With MACE-MPA-0 (machine-learned potential), we obtain for trigonal MoReTe4 (P-3m1) (remark: doubtful: it includes the strain energy of another functional's geometry) an E_form of 0.0 eV atom⁻¹. With DFT-PBEsol, we obtain for monoclinic HfZrGe2S8 (P2) (remark: doubtful: it includes the strain energy of another functional's geometry) an E_form of -0.8 eV atom⁻¹.